DFT results

Q: What does BEEF-vdW give for 3R-NbSe2 (+1% biaxial strain parallel to (0001))?
A: The electronic DOS in a window of about ±0.2 eV centered on the Fermi energy is 1.004 states/eV per atom, the ⟨vF⟩ is 2.061 10⁵ m/s, the strain energy is 2.305 meV per atom and the mean in-plane normal stress in the tension-positive convention is 1.631 GPa.

Q: What does LDA (VWN) give for HfVS3Se [P3m1, No. 156]?
A: The electronic DOS in a window of about ±0.2 eV centered on the Fermi energy is 0.337 states/eV per atom, the DOS spin polarization near EF is 75.75 % and the maximum local spin moment is 1.065 μ_B.

Task: estimate the DFT-PBEsol result for Ga4Cu2Fe [I4/mmm, No. 139] (fixed FeCu2Al4 cell).
Answer: electronic DOS in a window of about ±0.2 eV centered on the Fermi energy 0.500 states/eV per atom, DOS spin polarization near EF -15.12 % and maximum local spin moment 0.280 μ_B

Task: estimate the DFT-PBEsol result for RhIr2Fe [I-4m2, No. 119] (under an applied pressure of 6 GPa).
Answer: electronic DOS in a window of about ±0.2 eV centered on the Fermi energy 1.074 states/eV per atom, ⟨vF⟩ 3.720 10⁵ m/s, DOS spin polarization near EF 0.91 % and maximum local spin moment 2.368 μ_B

Q: What does DFT (LDA) give for CdSnS2 [P4/mmm, No. 123]?
A: The electronic DOS in a window of about ±0.2 eV centered on the Fermi energy is 0.191 states/eV per atom and the ⟨vF⟩ is 7.043 10⁵ m/s.

Task: estimate the HISS result for In5N3Sb2 [R-3m, No. 166].
Answer: electronic DOS in a window of about ±0.2 eV centered on the Fermi energy 0.224 states/eV per atom

Q: What does DFT-r2SCAN give for InCuSn2 [P4/mmm, No. 123]?
A: The electronic DOS in a window of about ±0.2 eV centered on the Fermi energy is 0.410 states/eV per atom and the ⟨vF⟩ is 11.24 10⁵ m/s.

Task: estimate the r2SCAN+SOC result for delafossite PdCoO2 [R-3m] (+1.6% biaxial strain in the (10-10) plane).
Answer: electronic DOS in a window of about ±0.2 eV centered on the Fermi energy 0.139 states/eV per atom, strain energy 7.619 meV per atom and mean in-plane normal stress in the tension-positive convention 7.384 GPa